First-principles data

Calculations on Ta6C5 (tantalum carbide) in C2/m with r2SCAN+SOC yield an electronic density of states near the Fermi level (within about 0.4 eV) of 0.310 states/eV per atom.
With SCAN, we obtain for SrCu2O3 (strontium copper oxide) in Cmmm an electronic density of states near the Fermi level (within about 0.4 eV) of 0.297 states/eV per atom.
With HSEsol, we obtain for ordered Ba0.25Sr0.75Mg in Im-3m an electronic density of states near the Fermi level (within about 0.4 eV) of 0.790 states/eV per atom, a polycrystalline shear modulus in the Voigt-Reuss-Hill approximation of 14.28 GPa, an aggregate Young's modulus Y (VRH) of 34.54 GPa, a max. Γ phonon freq. (computed cell) of 171.0 cm^-1, a mixing energy relative to BaMg and SrMg in the Pmma structure of 8.539 meV per atom and a Voigt-Reuss-Hill Poisson ratio ν_VRH of 0.210.
Calculations on ZrW2AlC2 (zirconium tungsten aluminum carbide) in P63/mmc with HSE06 hybrid DFT yield an electronic density of states near the Fermi level (within about 0.4 eV) of 0.370 states/eV per atom.
With HSE06 hybrid DFT, we obtain for CdTlCl (cadmium thallium chloride) in P4/nmm an electronic density of states near the Fermi level (within about 0.4 eV) of 0.110 states/eV per atom.
Calculations on Ba2Br5 (barium bromide) in Ibam ((001) biaxial strain, ε∥ = -2.25%, ε⊥ = 0) with r2SCAN+SOC yield an electronic density of states near the Fermi level (within about 0.4 eV) of 0.230 states/eV per atom.
With TM, we obtain for intermetallic TiCu2 in Cmcm an electronic density of states near the Fermi level (within about 0.4 eV) of 0.576 states/eV per atom.
Calculations on Ta3RuV2N6 (tantalum ruthenium vanadium nitride) in P-6 with r2SCAN meta-GGA yield an electronic density of states near the Fermi level (within about 0.4 eV) of 0.529 states/eV per atom.
With HSE06+D3(BJ), we obtain for YAlHfN2 (yttrium aluminum hafnium nitride) in C2/m an electronic density of states near the Fermi level (within about 0.4 eV) of 0.322 states/eV per atom and a mixing energy relative to Al2HfN2 and Y2HfN2 in the R-3m structure of -55.12 meV per atom.
With GGA-PBEsol, we obtain for intermetallic TaIr2 in P2/m an electronic density of states near the Fermi level (within about 0.4 eV) of 0.502 states/eV per atom.
With BEEF-vdW, we obtain for La3GeS2 in Immm an electronic density of states near the Fermi level (within about 0.4 eV) of 0.431 states/eV per atom.
Calculations on V5Mo in P2/m with GGA-PBEsol (remark: doubtful: it relaxed to a cell whose proportions differ from the given one's by over 8%) yield an electronic density of states near the Fermi level (within about 0.4 eV) of 1.360 states/eV per atom and a max. Γ phonon freq. (computed cell) of 294.6 cm^-1.
Calculations on Al2B5N6P in R3m (-1.5% (0001) biaxial strain) with TM yield an electronic density of states near the Fermi level (within about 0.4 eV) of 0.045 states/eV per atom.
Calculations on Y2SiTe in C2/m with HSE12 yield an electronic density of states near the Fermi level (within about 0.4 eV) of 0.189 states/eV per atom.
Calculations on intermetallic SrPd2Sn2 in P-1 with GGA-PBEsol (remark: doubtful: the cells may differ in a second way, such as a distortion that only some of them made, so their differences needn't come from the stated change) yield an electronic density of states near the Fermi level (within about 0.4 eV) of 0.425 states/eV per atom and a max. Γ phonon freq. (computed cell) of 201.7 cm^-1.
With HSEsol, we obtain for Ru4NiRh3P4 (ruthenium nickel rhodium phosphide) in P-43m (remark: doubtful) an electronic density of states near the Fermi level (within about 0.4 eV) of 0.461 states/eV per atom.